{"compound": "bare W(110) versus amorphous HfO2 with 6.7 OH per nm²", "system": "initial uptake of tetrakis(dimethylamido)hafnium after the inhibitor benzaldehyde (100 Pa; a full layer wherever it stays), precursor at 10 Pa", "method": "transition-state theory on rev-vdW-DF2//r2SCAN+rVV10 (no better than guessing on published processes)", "remark": "this method missed its lab check on sticking probabilities; first steps on ideal surfaces, not a film's selectivity; one patch of a glass that a learned potential made; this approach missed its lab check on selectivity; uptake on W(110) may be too high", "log10(R_W(110)/R_HfO₂) for uptake at 150 °C": -7.8, "log10(R_W(110)/R_HfO₂) for uptake at 250 °C": -8.4, "log10(R_W(110)/R_HfO₂) for uptake at 350 °C": -8.6}